Simulation summary

| compound | case | method | remark | electron affinity (EA) [eV] |
|---|---|---|---|---|
| ordered In₀.₅Ga₀.₅S₀.₅Se₀.₅ | two-dimensional crystal, two layers, parallel, Se over a hollow | r2SCAN+D3(BJ) | doubtful | 4.8 |
| WSSe | sheet, two layers, parallel, Se over a hollow | PBE+D3(BJ) | doubtful | 4.6 |
| WSTe | two-dimensional crystal, two layers, turned 180°, S over Te | HSE06@PBE | doubtful | 2.7 |
| MoTe₂ (molybdenum ditelluride) | two-dimensional crystal, two layers, parallel, Te over Te | LDA | - | 4.0 |
| BiSbSe₂Te | two-dimensional crystal, two layers, turned 180°, Se over Se | LDA | doubtful | 4.9 |
| ordered In₀.₅Ga₀.₅S | two-dimensional crystal, two layers, parallel, S over a deeper S | r2SCAN+D3(BJ) | doubtful | 4.2 |
| Cd2AsI | sheet, two layers, parallel, I over As | rSCAN | - | 4.0 |
| BiSbSeTe₂ | two-dimensional crystal | optB86b-vdW | doubtful | 4.5 |
| Bi₂Te₃ (bismuth telluride) | two-dimensional crystal, two layers, turned 180°, Te over Bi | HSE06 | - | 4.3 |
| BN (boron nitride) | two-dimensional crystal, two layers, parallel, N over B | rev-vdW-DF2 | doubtful | 1.5 |
| PbI2 | sheet, two layers, turned 180°, I over a deeper I | PBE+D3(BJ) | - | 3.8 |
| GaTe | sheet, two layers, turned 180°, Te over Ga | PBE+D3(BJ) | - | 4.1 |
| Bi₂Te₂Se | two-dimensional crystal | revPBE+D3(BJ) | - | 4.3 |
| ZrS₂ (zirconium disulfide) | two-dimensional crystal, two layers, turned 180°, S over a deeper S | SCAN | - | 5.3 |
| PbSb₂Te₄ | two-dimensional crystal, two layers, turned 180°, Te over Sb | rev-vdW-DF2 | doubtful | 4.6 |
| GaS | sheet, two layers, parallel, S over Ga | PBE+D3(BJ) | - | 3.9 |
| Sb₂SSeTe | two-dimensional crystal, two layers, turned 180°, Te over Sb | HSE03 | doubtful | 5.6 |
| WTe₂ (tungsten ditelluride) | two-dimensional crystal, two layers, parallel, Te over Te | HSE06@PBE | - | 3.2 |
| HgGeSe₂ | two-dimensional crystal | HSE06 | doubtful | 5.4 |
| MoS₂ (molybdenum disulfide) | two-dimensional crystal, two layers, parallel, S over S | LDA | - | 4.4 |
| GeSe | sheet, two layers, turned 180°, Ge over a hollow | r2SCAN | doubtful | 4.4 |
| ordered AlSe₀.₅S₀.₅ | two-dimensional crystal, two layers, parallel, Se over a hollow | HSE06 | doubtful | 3.9 |
| Ga2TeSe | sheet, two layers, parallel, Te over Ga | LDA | doubtful | 4.7 |
| CdI₂ (cadmium iodide) | two-dimensional crystal | LDA | - | 3.9 |